DFT results

r2SCAN shifted to the HSE06 gap predicts that gadolinium platinum fluoride (GdPtF7) [#14] has a long-wavelength refractive index of 1.64, an ε_inf of 2.67, a real refractive index (589 nm) of 1.65, a long-wavelength Δn of 0.013, a birefringence Δn at 589 nm of 0.014 and a constringence of 47.
r2SCAN+rVV10 shifted to the HSE06 gap predicts that beta-technetium(III) chloride has a long-wavelength refractive index of 2.58, an ε_inf of 6.67, a real refractive index (589 nm) of 3.49, a long-wavelength Δn of 0.938, a birefringence Δn at 589 nm of 2.178 and an optical absorption edge at 1 μm⁻¹ (direct transitions only) of 1.82 eV.
r2SCAN shifted to the HSE06 gap gives ZnMoN2 [P63mc] a long-wavelength refractive index of 3.42, an ε_inf of 11.7, a real refractive index (589 nm) of 4.05, a long-wavelength Δn of 0.390, a birefringence Δn at 589 nm of 0.688 and an optical absorption edge at 1 μm⁻¹ (direct transitions only) of 2.05 eV.
r2SCAN+rVV10 shifted to the HSE06 gap predicts that 1T-Sc2CCl2 has a long-wavelength refractive index of 2.59, an ε_inf of 6.71, a real refractive index (589 nm) of 3.56, a long-wavelength Δn of 0.291, a birefringence Δn at 589 nm of 1.336 and an optical absorption edge at 1 μm⁻¹ (direct transitions only) of 2.01 eV.
r2SCAN shifted to the HSE06 gap gives copper aluminum selenide (CuAl5Se8) [#111] a long-wavelength refractive index of 2.40, an ε_inf of 5.74, a real refractive index (589 nm) of 2.53, a long-wavelength Δn of 0.061, a birefringence Δn at 589 nm of 0.082 and an optical absorption edge at 1 μm⁻¹ (direct transitions only) of 2.63 eV.
r2SCAN+rVV10 shifted to the HSE06 gap gives potassium cerium actinium selenide (K2CeAcSe4) [#10] a long-wavelength refractive index of 2.04, an ε_inf of 4.17, a real refractive index (589 nm) of 2.10, a long-wavelength Δn of 0.095, a birefringence Δn at 589 nm of 0.109 and a constringence of 24.
r2SCAN+rVV10 shifted to the HSE06 gap predicts that KPdPSe4 [I4/mcm] has a long-wavelength refractive index of 2.35, an ε_inf of 5.53, a real refractive index (589 nm) of 2.57, a long-wavelength Δn of 0.539, a birefringence Δn at 589 nm of 0.758 and an optical absorption edge at 1 μm⁻¹ (direct transitions only) of 2.79 eV.
r2SCAN+rVV10 shifted to the HSE06 gap gives C7H20ClO2PSi2 [P-1] a long-wavelength refractive index of 1.61, an ε_inf of 2.60, a real refractive index (589 nm) of 1.63, a long-wavelength Δn of 0.049, a birefringence Δn at 589 nm of 0.053 and a constringence of 54.